Relaxed structures from a DFT study of Si3H8 adsorbed on Ni/Si-terminated NiSi(111) precovered with 0.6 iPr-dad per nm²

They can include metastable forms and reference structures, such as a clean host or a free molecule. Learned potentials proposed many of the starting structures, and made any amorphous part.

A slab (C8H24N2Ni56Si67), relaxed in rev-vdW-DF2 with the first 68 atoms held:
157
Lattice="12.7812 0 0 -2.3901 12.0786 0 0 0 27.5" pbc="T T F"
Si 12.391 1.375 6
Si 5.402 4.395 6
Si 11.195 7.415 6
Si 4.207 10.434 6
Ni 7.761 0.351 6.214
Ni 0.773 3.371 6.214
Ni 6.566 6.391 6.214
Ni -0.422 9.41 6.214
Si 2.795 2.331 6.349
Si 8.588 5.351 6.349
Si 1.6 8.37 6.349
Si 7.393 11.39 6.349
Si 8.068 2.721 6.425
Si 1.08 5.741 6.425
Si 6.873 8.76 6.425
Si -0.115 11.78 6.425
Ni 10.09 1.681 6.56
Ni 3.102 4.701 6.56
Ni 8.895 7.721 6.56
Ni 1.907 10.74 6.56
Si 5.46 0.657 6.774
Si 11.253 3.677 6.774
Si 4.265 6.697 6.774
Si 10.058 9.716 6.774
Ni 4.741 2.824 7.511
Ni 10.534 5.844 7.511
Ni 3.546 8.863 7.511
Ni 9.339 11.883 7.511
Ni 1.213 1.257 7.78
Ni 7.007 4.277 7.78
Ni 0.018 7.296 7.78
Ni 5.811 10.316 7.78
Si 7.483 0.404 8.517
Si 0.494 3.424 8.517
Si 6.288 6.443 8.517
Si -0.701 9.463 8.517
Ni 8.646 2.4 8.731
Ni 1.658 5.42 8.731
Ni 7.451 8.439 8.731
Ni 0.463 11.459 8.731
Si 10.668 1.36 8.866
Si 3.16 1.75 8.942
Si 3.68 4.379 8.866
Si 8.953 4.77 8.942
Si 9.473 7.399 8.866
Si 1.965 7.789 8.942
Si 2.485 10.419 8.866
Si 7.758 10.809 8.942
Ni 5.182 0.71 9.077
Ni 10.975 3.73 9.077
Ni 3.987 6.749 9.077
Ni 9.78 9.769 9.077
Si 6.345 2.706 9.291
Si -0.643 5.725 9.291
Si 5.15 8.745 9.291
Si -1.838 11.765 9.291
Ni -0.167 1.853 10.028
Ni 5.627 4.873 10.028
Ni -1.362 7.892 10.028
Ni 4.432 10.912 10.028
Ni 9.087 0.286 10.296
Ni 2.099 3.305 10.296
Ni 7.892 6.325 10.296
Ni 0.903 9.345 10.296
Si 8.368 2.453 11.033
Si 1.38 5.472 11.033
Si 7.173 8.492 11.033
Si 0.185 11.512 11.033
Ni 2.545 7.457 11.215
Ni 8.319 10.489 11.243
Ni 3.722 1.446 11.288
Ni 9.523 4.466 11.276
Si 5.728 0.349 11.423
Si 11.542 3.395 11.396
Si 4.04 3.809 11.412
Si 4.559 6.422 11.409
Si 10.333 9.426 11.405
Si 11.007 0.791 11.465
Si 9.839 6.826 11.459
Si 2.836 9.813 11.498
Ni 6.055 2.729 11.581
Ni -0.925 5.762 11.59
Ni 4.869 8.775 11.574
Ni -2.144 11.801 11.558
Si 7.24 4.728 11.746
Si 1.428 1.711 11.783
Si 0.269 7.754 11.785
Si 6.031 10.799 11.781
Ni 7.67 0.893 12.534
Ni -0.481 9.922 12.507
Ni 0.703 3.896 12.563
Ni 6.429 6.946 12.687
Ni 2.961 5.327 12.805
Ni 8.736 8.365 12.846
Ni 9.958 2.345 12.882
Ni 1.741 11.368 12.868
Ni 4.477 3.406 13.62
Si 2.245 7.378 13.614
Si 7.945 10.402 13.637
Ni 11.486 0.398 13.657
Si 3.339 1.345 13.675
Si 9.214 4.387 13.691
Ni 10.299 6.469 13.684
Ni 3.361 9.494 13.729
Ni 6.877 4.503 13.909
Si -1.717 11.358 13.866
Ni 0.997 1.582 14.019
Si 6.359 2.261 13.975
Si 11.906 2.878 13.977
Si -0.499 5.388 13.959
Si 4.906 5.663 13.982
Ni -0.135 7.645 13.972
Si 5.436 8.562 14.017
Si 10.713 8.857 13.955
Ni 5.636 10.78 13.973
Si 3.671 11.885 14.045
Si 9.286 0.561 14.235
Si 8.079 6.548 14.232
Si 1.119 9.537 14.245
Si 2.274 3.597 14.26
N 4.984 6.301 15.611
H 2.025 3.999 15.691
C 5.465 7.642 15.847
N 7.884 7.196 15.979
H 9.948 7.034 16.122
Si 0.119 1.669 16.184
H 4.081 4.601 16.333
H 2.36 6.419 16.399
C 6.797 7.802 16.401
H 4.748 8.249 16.424
H 11.894 0.592 16.514
H 9.284 9.486 16.458
C 4.352 5.592 16.744
C 9.131 7.331 16.803
H 0.065 11.709 16.847
H 10.477 3.639 16.889
H 3.214 1.936 16.977
H -0.187 4.804 17.091
C 3.068 6.271 17.228
H 6.919 8.541 17.203
Si 2.085 1.01 17.304
Si 11.908 3.493 17.309
C 9.397 8.758 17.276
H 6.242 4.838 17.515
H 8.889 5.312 17.586
H 10.434 8.82 17.639
H 3.271 7.25 17.691
C 5.344 5.357 17.882
H 2.576 5.643 17.986
C 9.073 6.331 17.955
H 8.741 9.057 18.109
H 5.652 6.308 18.348
H 10.033 6.333 18.493
H 4.878 4.741 18.666
H 8.275 6.597 18.665
H 1.922 0.98 18.797
H 11.911 3.214 18.786

A slab (C8H24N2Ni56Si67), relaxed in rev-vdW-DF2 with the first 68 atoms held:
157
Lattice="12.7812 0 0 -2.3901 12.0786 0 0 0 27.5" pbc="T T F"
Si 12.391 1.375 6
Si 5.402 4.395 6
Si 11.195 7.415 6
Si 4.207 10.434 6
Ni 7.761 0.351 6.214
Ni 0.773 3.371 6.214
Ni 6.566 6.391 6.214
Ni -0.422 9.41 6.214
Si 2.795 2.331 6.349
Si 8.588 5.351 6.349
Si 1.6 8.37 6.349
Si 7.393 11.39 6.349
Si 8.068 2.721 6.425
Si 1.08 5.741 6.425
Si 6.873 8.76 6.425
Si -0.115 11.78 6.425
Ni 10.09 1.681 6.56
Ni 3.102 4.701 6.56
Ni 8.895 7.721 6.56
Ni 1.907 10.74 6.56
Si 5.46 0.657 6.774
Si 11.253 3.677 6.774
Si 4.265 6.697 6.774
Si 10.058 9.716 6.774
Ni 4.741 2.824 7.511
Ni 10.534 5.844 7.511
Ni 3.546 8.863 7.511
Ni 9.339 11.883 7.511
Ni 1.213 1.257 7.78
Ni 7.007 4.277 7.78
Ni 0.018 7.296 7.78
Ni 5.811 10.316 7.78
Si 7.483 0.404 8.517
Si 0.494 3.424 8.517
Si 6.288 6.443 8.517
Si -0.701 9.463 8.517
Ni 8.646 2.4 8.731
Ni 1.658 5.42 8.731
Ni 7.451 8.439 8.731
Ni 0.463 11.459 8.731
Si 10.668 1.36 8.866
Si 3.16 1.75 8.942
Si 3.68 4.379 8.866
Si 8.953 4.77 8.942
Si 9.473 7.399 8.866
Si 1.965 7.789 8.942
Si 2.485 10.419 8.866
Si 7.758 10.809 8.942
Ni 5.182 0.71 9.077
Ni 10.975 3.73 9.077
Ni 3.987 6.749 9.077
Ni 9.78 9.769 9.077
Si 6.345 2.706 9.291
Si -0.643 5.725 9.291
Si 5.15 8.745 9.291
Si -1.838 11.765 9.291
Ni -0.167 1.853 10.028
Ni 5.627 4.873 10.028
Ni -1.362 7.892 10.028
Ni 4.432 10.912 10.028
Ni 9.087 0.286 10.296
Ni 2.099 3.305 10.296
Ni 7.892 6.325 10.296
Ni 0.903 9.345 10.296
Si 8.368 2.453 11.033
Si 1.38 5.472 11.033
Si 7.173 8.492 11.033
Si 0.185 11.512 11.033
Ni 3.717 1.42 11.232
Ni 2.55 7.463 11.206
Ni 8.32 10.473 11.21
Ni 9.527 4.472 11.26
Si 5.726 0.349 11.411
Si 11.531 3.376 11.402
Si 4.037 3.795 11.437
Si 4.568 6.433 11.393
Si 10.335 9.427 11.399
Si 9.841 6.829 11.454
Si 2.838 9.812 11.493
Si 11.004 0.75 11.564
Ni 6.053 2.73 11.582
Ni -0.925 5.761 11.588
Ni 4.874 8.781 11.575
Ni -2.154 11.805 11.578
Si 7.247 4.724 11.743
Si 1.425 1.725 11.835
Si 0.274 7.748 11.782
Si 6.038 10.797 11.768
Ni 7.667 0.89 12.498
Ni -0.47 9.921 12.488
Ni 0.693 3.909 12.586
Ni 6.429 6.959 12.691
Ni 2.975 5.356 12.809
Ni 8.741 8.379 12.839
Ni 9.932 2.315 12.878
Ni 1.756 11.365 12.857
Si 3.432 1.349 13.609
Si 2.27 7.429 13.597
Si 7.948 10.433 13.595
Ni 4.532 3.437 13.661
Si 9.228 4.399 13.668
Ni 10.304 6.495 13.678
Ni 3.377 9.523 13.729
Si -1.633 11.388 13.831
Ni 11.511 0.47 13.94
Ni 6.897 4.519 13.908
Si 6.42 2.269 13.984
Si 11.83 2.959 13.96
Si -0.492 5.448 13.974
Si 4.935 5.7 13.995
Ni -0.125 7.691 13.973
Si 5.434 8.571 14.027
Si 10.711 8.893 13.958
Ni 5.657 10.783 13.954
Ni 1.075 1.669 14.141
Si 3.693 11.905 14.056
Si 2.369 3.625 14.184
Si 8.083 6.564 14.225
Si 9.167 0.624 14.284
Si 1.129 9.574 14.27
H 11.21 0.292 15.496
N 4.973 6.333 15.628
H 1.324 1.831 15.714
C 5.473 7.668 15.864
Si -0.178 1.092 16.008
N 7.893 7.214 15.972
H 9.965 7.15 16.045
H 4.035 4.65 16.34
H 2.323 6.456 16.345
C 6.811 7.816 16.41
H 4.768 8.283 16.447
H 8.569 2.766 16.546
C 4.308 5.642 16.75
H 9.22 9.505 16.66
C 9.153 7.327 16.774
H -2.035 12.02 16.82
H 11.938 4.069 17.135
C 3.015 6.332 17.193
H 6.941 8.546 17.218
H 9.04 5.223 17.286
C 9.372 8.701 17.396
Si 11.643 2.647 17.504
H 6.171 4.875 17.567
H 3.205 7.325 17.63
Si 9.331 2.289 17.743
H 10.413 8.763 17.744
C 9.183 6.19 17.79
H 9.073 0.83 17.942
C 5.274 5.41 17.91
H 2.51 5.724 17.959
H 10.156 6.173 18.303
H 8.724 8.884 18.267
H 5.586 6.364 18.366
H 8.388 6.308 18.543
H 4.788 4.812 18.696
H 12.273 2.399 18.846
H 8.816 3.019 18.947

A slab (C8H24N2Ni56Si67), relaxed in rev-vdW-DF2 with the first 68 atoms held:
157
Lattice="12.7812 0 0 -2.3901 12.0786 0 0 0 27.5" pbc="T T F"
Si 12.391 1.375 6
Si 5.402 4.395 6
Si 11.195 7.415 6
Si 4.207 10.434 6
Ni 7.761 0.351 6.214
Ni 0.773 3.371 6.214
Ni 6.566 6.391 6.214
Ni -0.422 9.41 6.214
Si 2.795 2.331 6.349
Si 8.588 5.351 6.349
Si 1.6 8.37 6.349
Si 7.393 11.39 6.349
Si 8.068 2.721 6.425
Si 1.08 5.741 6.425
Si 6.873 8.76 6.425
Si -0.115 11.78 6.425
Ni 10.09 1.681 6.56
Ni 3.102 4.701 6.56
Ni 8.895 7.721 6.56
Ni 1.907 10.74 6.56
Si 5.46 0.657 6.774
Si 11.253 3.677 6.774
Si 4.265 6.697 6.774
Si 10.058 9.716 6.774
Ni 4.741 2.824 7.511
Ni 10.534 5.844 7.511
Ni 3.546 8.863 7.511
Ni 9.339 11.883 7.511
Ni 1.213 1.257 7.78
Ni 7.007 4.277 7.78
Ni 0.018 7.296 7.78
Ni 5.811 10.316 7.78
Si 7.483 0.404 8.517
Si 0.494 3.424 8.517
Si 6.288 6.443 8.517
Si -0.701 9.463 8.517
Ni 8.646 2.4 8.731
Ni 1.658 5.42 8.731
Ni 7.451 8.439 8.731
Ni 0.463 11.459 8.731
Si 10.668 1.36 8.866
Si 3.16 1.75 8.942
Si 3.68 4.379 8.866
Si 8.953 4.77 8.942
Si 9.473 7.399 8.866
Si 1.965 7.789 8.942
Si 2.485 10.419 8.866
Si 7.758 10.809 8.942
Ni 5.182 0.71 9.077
Ni 10.975 3.73 9.077
Ni 3.987 6.749 9.077
Ni 9.78 9.769 9.077
Si 6.345 2.706 9.291
Si -0.643 5.725 9.291
Si 5.15 8.745 9.291
Si -1.838 11.765 9.291
Ni -0.167 1.853 10.028
Ni 5.627 4.873 10.028
Ni -1.362 7.892 10.028
Ni 4.432 10.912 10.028
Ni 9.087 0.286 10.296
Ni 2.099 3.305 10.296
Ni 7.892 6.325 10.296
Ni 0.903 9.345 10.296
Si 8.368 2.453 11.033
Si 1.38 5.472 11.033
Si 7.173 8.492 11.033
Si 0.185 11.512 11.033
Ni 3.731 1.422 11.238
Ni 2.546 7.463 11.221
Ni 8.325 10.477 11.229
Ni 9.524 4.469 11.259
Si 5.739 0.35 11.415
Si 11.529 3.384 11.412
Si 4.037 3.786 11.437
Si 4.549 6.414 11.41
Si 10.346 9.429 11.413
Si 11.014 0.77 11.492
Si 9.837 6.831 11.454
Si 2.853 9.809 11.475
Ni 6.062 2.724 11.579
Ni -0.93 5.767 11.582
Ni 4.878 8.77 11.578
Ni -2.133 11.8 11.569
Si 7.244 4.721 11.735
Si 1.439 1.721 11.791
Si 0.263 7.759 11.783
Si 6.041 10.795 11.778
Ni 7.677 0.885 12.537
Ni 0.687 3.899 12.529
Ni -0.496 9.951 12.553
Ni 6.427 6.941 12.68
Ni 2.954 5.296 12.84
Ni 8.737 8.372 12.846
Ni 1.757 11.344 12.833
Ni 9.941 2.334 12.857
Si 3.379 1.296 13.636
Ni 4.498 3.395 13.65
Si 2.248 7.358 13.62
Si 7.987 10.437 13.627
Ni 11.493 0.46 13.726
Si 9.246 4.383 13.675
Ni 10.299 6.48 13.674
Ni 3.375 9.473 13.717
Ni 6.895 4.478 13.896
Si -0.533 5.362 13.948
Si -1.752 11.401 13.939
Ni 1.035 1.595 13.985
Si 6.376 2.238 13.988
Si 11.895 2.839 14.028
Si 4.931 5.655 13.971
Ni -0.145 7.633 13.966
Si 5.448 8.549 14.031
Si 10.703 8.866 13.971
Ni 5.66 10.766 13.967
Si 3.682 11.862 14.021
Si 2.291 3.496 14.21
Si 8.077 6.526 14.207
Si 1.139 9.511 14.188
Si 9.282 0.568 14.261
N 4.978 6.284 15.603
C 5.483 7.614 15.857
H 0.387 11.008 15.943
N 7.896 7.131 15.969
H 9.967 7.062 16.031
H 4.029 4.592 16.279
H 2.355 6.441 16.393
C 6.82 7.741 16.413
H 4.78 8.222 16.449
C 4.328 5.564 16.717
C 9.158 7.2 16.772
H 9.242 9.38 16.764
H 3.231 2.438 17.207
H 9.062 5.064 17.184
C 3.059 6.257 17.22
H 6.954 8.454 17.235
H 6.091 0.111 17.29
Si 0.618 11.349 17.395
H 0.916 1.731 17.515
H 6.195 4.736 17.461
C 9.383 8.54 17.462
H 3.433 9.78 17.477
C 9.195 6.011 17.729
H 3.28 7.219 17.709
C 5.315 5.272 17.846
H 10.422 8.574 17.821
Si 2.333 1.463 17.897
Si 2.894 11.103 17.921
H 2.555 5.616 17.96
H 10.169 5.979 18.239
H -0.182 10.371 18.204
H 5.653 6.203 18.331
H 8.729 8.686 18.336
H 8.402 6.091 18.489
H 4.835 4.652 18.618
H 2.482 1.664 19.375
H 3.054 11.193 19.407

A slab (C8H24N2Ni56Si67), relaxed in rev-vdW-DF2 with the first 68 atoms held:
157
Lattice="12.7812 0 0 -2.3901 12.0786 0 0 0 27.5" pbc="T T F"
Si 12.391 1.375 6
Si 5.402 4.395 6
Si 11.195 7.415 6
Si 4.207 10.434 6
Ni 7.761 0.351 6.214
Ni 0.773 3.371 6.214
Ni 6.566 6.391 6.214
Ni -0.422 9.41 6.214
Si 2.795 2.331 6.349
Si 8.588 5.351 6.349
Si 1.6 8.37 6.349
Si 7.393 11.39 6.349
Si 8.068 2.721 6.425
Si 1.08 5.741 6.425
Si 6.873 8.76 6.425
Si -0.115 11.78 6.425
Ni 10.09 1.681 6.56
Ni 3.102 4.701 6.56
Ni 8.895 7.721 6.56
Ni 1.907 10.74 6.56
Si 5.46 0.657 6.774
Si 11.253 3.677 6.774
Si 4.265 6.697 6.774
Si 10.058 9.716 6.774
Ni 4.741 2.824 7.511
Ni 10.534 5.844 7.511
Ni 3.546 8.863 7.511
Ni 9.339 11.883 7.511
Ni 1.213 1.257 7.78
Ni 7.007 4.277 7.78
Ni 0.018 7.296 7.78
Ni 5.811 10.316 7.78
Si 7.483 0.404 8.517
Si 0.494 3.424 8.517
Si 6.288 6.443 8.517
Si -0.701 9.463 8.517
Ni 8.646 2.4 8.731
Ni 1.658 5.42 8.731
Ni 7.451 8.439 8.731
Ni 0.463 11.459 8.731
Si 10.668 1.36 8.866
Si 3.16 1.75 8.942
Si 3.68 4.379 8.866
Si 8.953 4.77 8.942
Si 9.473 7.399 8.866
Si 1.965 7.789 8.942
Si 2.485 10.419 8.866
Si 7.758 10.809 8.942
Ni 5.182 0.71 9.077
Ni 10.975 3.73 9.077
Ni 3.987 6.749 9.077
Ni 9.78 9.769 9.077
Si 6.345 2.706 9.291
Si -0.643 5.725 9.291
Si 5.15 8.745 9.291
Si -1.838 11.765 9.291
Ni -0.167 1.853 10.028
Ni 5.627 4.873 10.028
Ni -1.362 7.892 10.028
Ni 4.432 10.912 10.028
Ni 9.087 0.286 10.296
Ni 2.099 3.305 10.296
Ni 7.892 6.325 10.296
Ni 0.903 9.345 10.296
Si 8.368 2.453 11.033
Si 1.38 5.472 11.033
Si 7.173 8.492 11.033
Si 0.185 11.512 11.033
Ni 9.533 4.439 11.216
Ni 2.531 7.46 11.233
Ni 8.329 10.48 11.237
Ni 3.732 1.449 11.258
Si 5.74 0.366 11.414
Si 11.018 0.77 11.442
Si 11.536 3.394 11.41
Si 4.552 6.41 11.409
Si 10.337 9.407 11.417
Si 4.045 3.809 11.452
Si 9.835 6.787 11.488
Si 2.835 9.832 11.486
Ni 6.06 2.748 11.581
Ni -0.916 5.75 11.577
Ni 4.858 8.779 11.57
Ni -2.128 11.785 11.57
Si 1.452 1.701 11.733
Si 7.253 4.742 11.789
Si 0.244 7.775 11.778
Si 6.036 10.78 11.795
Ni 7.679 0.881 12.531
Ni 6.498 6.923 12.539
Ni -0.506 9.955 12.545
Ni 0.631 3.924 12.679
Ni 9.94 2.288 12.847
Ni 2.945 5.35 12.844
Ni 8.743 8.328 12.85
Ni 1.763 11.398 12.855
Si 9.239 4.363 13.614
Si 2.198 7.408 13.632
Si 7.985 10.368 13.638
Ni 11.479 0.391 13.659
Si 3.448 1.362 13.673
Ni 4.508 3.46 13.671
Ni 10.367 6.463 13.723
Ni 3.329 9.511 13.713
Ni 1.092 1.473 13.892
Si 6.462 2.346 13.949
Si 5.261 8.375 13.938
Si 11.912 2.652 13.982
Ni 6.849 4.62 13.971
Si -0.338 5.538 14.032
Si 4.914 5.849 13.967
Ni -0.134 7.758 13.97
Si 10.669 8.85 14.017
Ni 5.644 10.652 13.991
Si -1.821 11.31 13.962
Si 3.719 11.898 14.031
Si 9.274 0.485 14.229
Si 2.286 3.505 14.199
Si 8.119 6.511 14.243
Si 1.125 9.622 14.222
N 11.953 3.296 15.609
C -0.292 4.616 15.86
H 4.183 4.01 16.028
N 2.113 4.087 15.968
H 10.95 1.637 16.292
H -0.3 11.282 16.272
H 9.355 3.557 16.439
C 1.047 4.7 16.426
H -0.98 5.235 16.458
C 11.293 2.595 16.729
H 9.457 9.172 16.688
C 3.374 4.109 16.774
H 3.472 6.285 16.881
H 0.311 7.522 16.962
H 3.269 1.954 17.063
C 10.061 3.335 17.254
H 1.188 5.378 17.276
H 0.361 1.697 17.44
H 9.681 6.845 17.363
H 1.812 10.795 17.41
C 3.6 5.409 17.536
Si 0.323 10.686 17.5
C 3.406 2.867 17.663
H 10.327 4.282 17.749
Si 10.052 8.253 17.706
C 12.287 2.26 17.841
H 4.636 5.416 17.905
Si -0.391 8.48 17.873
H 9.54 2.709 17.995
H 4.379 2.801 18.171
H -0.116 3.176 18.326
H 2.611 2.905 18.424
H 2.939 5.515 18.41
H 11.799 1.653 18.618
H -0.133 11.514 18.667
H 9.46 8.587 19.04
H -0.01 8.104 19.279

A slab (C8H24N2Ni56Si67), relaxed in rev-vdW-DF2 with the first 68 atoms held:
157
Lattice="12.7812 0 0 -2.3901 12.0786 0 0 0 27.5" pbc="T T F"
Si 12.391 1.375 6
Si 5.402 4.395 6
Si 11.195 7.415 6
Si 4.207 10.434 6
Ni 7.761 0.351 6.214
Ni 0.773 3.371 6.214
Ni 6.566 6.391 6.214
Ni -0.422 9.41 6.214
Si 2.795 2.331 6.349
Si 8.588 5.351 6.349
Si 1.6 8.37 6.349
Si 7.393 11.39 6.349
Si 8.068 2.721 6.425
Si 1.08 5.741 6.425
Si 6.873 8.76 6.425
Si -0.115 11.78 6.425
Ni 10.09 1.681 6.56
Ni 3.102 4.701 6.56
Ni 8.895 7.721 6.56
Ni 1.907 10.74 6.56
Si 5.46 0.657 6.774
Si 11.253 3.677 6.774
Si 4.265 6.697 6.774
Si 10.058 9.716 6.774
Ni 4.741 2.824 7.511
Ni 10.534 5.844 7.511
Ni 3.546 8.863 7.511
Ni 9.339 11.883 7.511
Ni 1.213 1.257 7.78
Ni 7.007 4.277 7.78
Ni 0.018 7.296 7.78
Ni 5.811 10.316 7.78
Si 7.483 0.404 8.517
Si 0.494 3.424 8.517
Si 6.288 6.443 8.517
Si -0.701 9.463 8.517
Ni 8.646 2.4 8.731
Ni 1.658 5.42 8.731
Ni 7.451 8.439 8.731
Ni 0.463 11.459 8.731
Si 10.668 1.36 8.866
Si 3.16 1.75 8.942
Si 3.68 4.379 8.866
Si 8.953 4.77 8.942
Si 9.473 7.399 8.866
Si 1.965 7.789 8.942
Si 2.485 10.419 8.866
Si 7.758 10.809 8.942
Ni 5.182 0.71 9.077
Ni 10.975 3.73 9.077
Ni 3.987 6.749 9.077
Ni 9.78 9.769 9.077
Si 6.345 2.706 9.291
Si -0.643 5.725 9.291
Si 5.15 8.745 9.291
Si -1.838 11.765 9.291
Ni -0.167 1.853 10.028
Ni 5.627 4.873 10.028
Ni -1.362 7.892 10.028
Ni 4.432 10.912 10.028
Ni 9.087 0.286 10.296
Ni 2.099 3.305 10.296
Ni 7.892 6.325 10.296
Ni 0.903 9.345 10.296
Si 8.368 2.453 11.033
Si 1.38 5.472 11.033
Si 7.173 8.492 11.033
Si 0.185 11.512 11.033
Ni 3.725 1.417 11.222
Ni 9.512 4.447 11.236
Ni 2.535 7.478 11.246
Ni 8.317 10.485 11.217
Si 5.761 0.379 11.403
Si 11.51 3.363 11.414
Si 4.55 6.409 11.418
Si 10.307 9.423 11.392
Si 11.013 0.763 11.488
Si 4.023 3.793 11.492
Ni -0.96 5.738 11.542
Si 9.804 6.822 11.476
Si 2.843 9.85 11.476
Ni 6.049 2.749 11.57
Ni 4.851 8.794 11.601
Ni -2.139 11.792 11.551
Si 1.441 1.717 11.782
Si 7.226 4.755 11.796
Si 0.256 7.721 11.84
Si 6.043 10.789 11.796
Ni 0.694 3.869 12.493
Ni -0.539 9.942 12.502
Ni 7.692 0.897 12.555
Ni 6.487 6.943 12.556
Ni 1.756 11.436 12.817
Ni 9.941 2.305 12.866
Ni 2.949 5.362 12.86
Ni 8.787 8.375 12.933
Si 3.405 1.393 13.627
Si 9.173 4.349 13.645
Si 2.248 7.453 13.621
Si 8.014 10.412 13.621
Ni 11.552 0.412 13.711
Ni 4.494 3.495 13.727
Ni 10.293 6.445 13.695
Ni 3.244 9.557 13.763
Si 6.42 2.353 13.927
Si -0.617 5.232 13.859
Si -1.576 11.487 13.921
Ni 1.072 1.642 13.99
Si 11.891 2.79 14.047
Ni 6.823 4.633 13.986
Si 4.896 5.877 14.039
Si 5.197 8.399 13.971
Si 10.818 8.758 13.955
Ni 5.631 10.667 13.982
Si 3.703 11.915 14.005
Ni -0.055 7.502 14.111
Si 9.312 0.481 14.236
Si 0.994 9.735 14.168
Si 2.267 3.574 14.256
Si 8.078 6.533 14.257
N -1.549 10.132 15.355
C -0.101 9.996 15.805
H 9.331 10.686 15.939
N 0.173 7.632 16.087
H 4.089 0.579 16.184
H 0.863 5.689 16.161
H 0.179 10.923 16.327
C 10.244 10.368 16.475
H 9.695 8.253 16.575
C 0.178 8.798 16.636
H 11.191 5.74 16.725
H 0.55 0.332 16.809
H 7.502 1.989 16.756
C 0.476 6.421 16.893
H 4.122 4.206 17.121
C 9.915 9.097 17.249
C -2.117 11.516 17.389
Si 4.533 1.045 17.539
C -0.812 5.859 17.495
H 2.462 7.094 17.494
H 5.042 11.761 17.549
Si 6.873 1.054 17.74
H 0.457 8.93 17.691
H 2.093 3.084 17.867
H -0.612 4.873 17.939
C 1.561 6.648 17.943
H 10.732 8.802 17.924
H 9.02 9.274 17.864
Si 3.582 3.136 18.012
H -1.275 11.239 18.042
H 9.815 11.785 18.035
H -1.197 6.525 18.283
H 1.838 5.676 18.376
H 3.984 0.058 18.534
H 1.221 7.287 18.772
H 7.215 1.521 19.122
H 3.894 3.499 19.432

A slab (C8H24N2Ni56Si67), relaxed in rev-vdW-DF2 with the first 68 atoms held:
157
Lattice="12.7812 0 0 -2.3901 12.0786 0 0 0 30" pbc="T T F"
Si 12.391 1.375 6
Si 5.402 4.395 6
Si 11.195 7.415 6
Si 4.207 10.434 6
Ni 7.761 0.351 6.214
Ni 0.773 3.371 6.214
Ni 6.566 6.391 6.214
Ni -0.422 9.41 6.214
Si 2.795 2.331 6.349
Si 8.588 5.351 6.349
Si 1.6 8.37 6.349
Si 7.393 11.39 6.349
Si 8.068 2.721 6.425
Si 1.08 5.741 6.425
Si 6.873 8.76 6.425
Si -0.115 11.78 6.425
Ni 10.09 1.681 6.56
Ni 3.102 4.701 6.56
Ni 8.895 7.721 6.56
Ni 1.907 10.74 6.56
Si 5.46 0.657 6.774
Si 11.253 3.677 6.774
Si 4.265 6.697 6.774
Si 10.058 9.716 6.774
Ni 4.741 2.824 7.511
Ni 10.534 5.844 7.511
Ni 3.546 8.863 7.511
Ni 9.339 11.883 7.511
Ni 1.213 1.257 7.78
Ni 7.007 4.277 7.78
Ni 0.018 7.296 7.78
Ni 5.811 10.316 7.78
Si 7.483 0.404 8.517
Si 0.494 3.424 8.517
Si 6.288 6.443 8.517
Si -0.701 9.463 8.517
Ni 8.646 2.4 8.731
Ni 1.658 5.42 8.731
Ni 7.451 8.439 8.731
Ni 0.463 11.459 8.731
Si 10.668 1.36 8.866
Si 3.16 1.75 8.942
Si 3.68 4.379 8.866
Si 8.953 4.77 8.942
Si 9.473 7.399 8.866
Si 1.965 7.789 8.942
Si 2.485 10.419 8.866
Si 7.758 10.809 8.942
Ni 5.182 0.71 9.077
Ni 10.975 3.73 9.077
Ni 3.987 6.749 9.077
Ni 9.78 9.769 9.077
Si 6.345 2.706 9.291
Si -0.643 5.725 9.291
Si 5.15 8.745 9.291
Si -1.838 11.765 9.291
Ni -0.167 1.853 10.028
Ni 5.627 4.873 10.028
Ni -1.362 7.892 10.028
Ni 4.432 10.912 10.028
Ni 9.087 0.286 10.296
Ni 2.099 3.305 10.296
Ni 7.892 6.325 10.296
Ni 0.903 9.345 10.296
Si 8.368 2.453 11.033
Si 1.38 5.472 11.033
Si 7.173 8.492 11.033
Si 0.185 11.512 11.033
Ni 3.725 1.42 11.23
Ni 9.523 4.44 11.234
Ni 8.338 10.477 11.213
Ni 2.536 7.489 11.259
Si 5.746 0.371 11.409
Si 11.53 3.368 11.416
Si 4.544 6.406 11.412
Si 9.826 6.807 11.445
Si 10.342 9.433 11.412
Si 11.028 0.747 11.49
Si 4.028 3.791 11.492
Si 2.848 9.85 11.455
Ni 6.051 2.74 11.57
Ni -0.929 5.746 11.578
Ni 4.864 8.788 11.581
Ni -2.113 11.789 11.575
Si 0.256 7.741 11.736
Si 1.44 1.737 11.779
Si 7.231 4.741 11.793
Si 6.058 10.781 11.788
Ni 7.693 0.885 12.54
Ni 0.687 3.909 12.535
Ni 6.485 6.922 12.531
Ni -0.563 9.964 12.681
Ni 9.937 2.291 12.85
Ni 8.747 8.328 12.847
Ni 1.748 11.393 12.846
Ni 2.956 5.359 12.857
Si 3.386 1.378 13.628
Si 9.179 4.332 13.634
Si 8.044 10.405 13.608
Ni 11.559 0.429 13.726
Ni 4.513 3.478 13.722
Ni 10.291 6.43 13.661
Si 2.253 7.407 13.673
Ni 3.311 9.504 13.676
Si 6.447 2.34 13.936
Ni -0.098 7.509 13.897
Si 5.263 8.388 13.947
Ni 1.062 1.721 13.97
Si 11.864 2.815 14.03
Ni 6.838 4.616 13.989
Si -0.614 5.268 13.981
Si 4.914 5.861 14.023
Si 10.72 8.691 13.987
Ni 5.653 10.661 13.969
Si -1.536 11.583 14.025
Si 3.718 11.892 13.965
Si 9.313 0.471 14.244
Si 8.084 6.524 14.225
Si 1.088 9.549 14.208
Si 2.303 3.594 14.25
N 10.759 9.338 15.614
C -1.498 10.664 15.857
N 0.909 10.15 15.972
H 2.979 10.056 16.041
H 9.773 7.675 16.313
H 8.14 9.567 16.391
C -0.16 10.774 16.414
H -2.193 11.284 16.446
C 10.091 8.648 16.736
H 4.673 0.295 16.802
C 2.169 10.195 16.78
H 2.038 8.056 17.173
C 8.834 9.375 17.224
H -0.018 11.483 17.239
H -0.841 7.798 17.507
C 2.405 11.522 17.49
C 2.184 8.996 17.726
H 9.074 10.337 17.705
C 11.066 8.355 17.875
H 3.441 11.536 17.858
H 8.311 8.756 17.968
H 3.154 8.945 18.244
H -1.363 9.287 18.351
H 1.747 11.665 18.36
H 1.387 9.082 18.481
H 10.57 7.756 18.654
H 0.218 7.274 20.317
H 10.069 9.653 21.251
H 0.756 10.659 21.515
H 2.294 7.338 21.571
Si 0.812 7.49 21.671
Si 0.224 9.621 22.455
H 0.281 6.444 22.594
Si 10.675 9.833 22.606
H 10.281 11.174 23.13
H 10.125 8.782 23.513
H 0.845 9.856 23.796
